{"compound": "K3RbMgAs2", "space_group": "R3m", "method": "PBEsol", "Debye temperature derived from elastic moduli [K]": 170.7}
{"compound": "LuSc2AlO6", "space_group": "No. 146", "method": "MACE-MPA-0 (machine-learned potential)", "Debye temperature derived from elastic moduli [K]": 575.4}
{"compound": "PtPd2Cd", "space_group": "No. 123", "method": "rev-vdW-DF2", "Debye temperature derived from elastic moduli [K]": 239.2}
{"compound": "HfAg2Au", "space_group": "I4/mmm", "method": "PBEsol", "Debye temperature derived from elastic moduli [K]": 230.0}
{"compound": "W4C3", "space_group": "No. 65", "method": "PBEsol", "Debye temperature derived from elastic moduli [K]": 530.1}
{"compound": "SnSi4C", "space_group": "Imm2", "method": "HISS", "Debye temperature derived from elastic moduli [K]": 569.8}
{"compound": "ordered Ge0.5Si0.5O2", "space_group": "No. 65", "method": "PBEsol", "Debye temperature derived from elastic moduli [K]": 904.6}
{"compound": "MoNiCu", "space_group": "No. 107", "method": "PBEsol", "Debye temperature derived from elastic moduli [K]": 456.1}
{"compound": "Zn2InNO2", "space_group": "Cmc21", "method": "PBEsol", "Debye temperature derived from elastic moduli [K]": 373.4}
{"compound": "RbTlGe2Cl6", "space_group": "No. 146", "method": "r2SCAN", "remark": "doubtful: it relaxed to a cell whose proportions differ from the given one's by over 8%", "Debye temperature derived from elastic moduli [K]": 85.68}
{"compound": "Cs4Au2HCl", "space_group": "No. 10", "method": "HISS", "Debye temperature derived from elastic moduli [K]": 99.59}
{"compound": "Cu2TiS3", "space_group": "No. 12", "method": "PBEsol", "Debye temperature derived from elastic moduli [K]": 339.5}
{"compound": "GeZrSnO6", "space_group": "No. 8", "method": "rigid-ion Morse (force field)", "Debye temperature derived from elastic moduli [K]": 493.1}
{"compound": "La2Lu2PSbBi2", "space_group": "No. 10", "method": "PET-OMAD-S (machine-learned potential)", "Debye temperature derived from elastic moduli [K]": 146.5}
{"compound": "Co2Pd5Pt", "space_group": "No. 139", "method": "EAM (force field)", "Debye temperature derived from elastic moduli [K]": 323.7}
{"compound": "ZrGe4SiN8", "space_group": "No. 160", "method": "PBEsol", "Debye temperature derived from elastic moduli [K]": 711.3}